Calculated properties

Crystal	Symmetry	System	Method	Result
TiIrO4(010) surface	Cmmm	film thickness 12.9 Å	PBEsol	work function Φ 5.83 eV
Mo3S5Se	Cm	-	PBE+D3(BJ)	unit-cell parameter a 12.25 Å; cell length b 3.174 Å; c-axis length 9.514 Å; mass per unit volume 5.528 g/cm^3; average nearest-neighbor distance 2.410 Å; conventional-cell β 121.1 °
MgZnAl4O8	F-43m	-	r2SCAN	electron effective mass 0.37 m_e
Ti2CN(10-10) surface	R-3m	film thickness 5.2 Å	PBEsol	surface energy 3.90 J/m²
kesterite Cu2ZnGeSe4	-	Al substituting for Zn, substituted fraction x = 1/4	PET-OMat-S (machine-learned potential)	energy of substitution -0.08 eV
3R-MoS2	-	nanosheet, 1-layer-thick film	PBE+D3(BJ)	cleavage energy 0.53 J/m²
Nb2CN	P-6m2	(11-20) surface, 6.0 Å film	PBEsol	surface energy 2.99 J/m²
TaNb3PN3	Pm	neutral P-on-N antisite (site 1 of 3), 32-atom cell, from the pure elements	r2SCAN	formation enthalpy 1.20 eV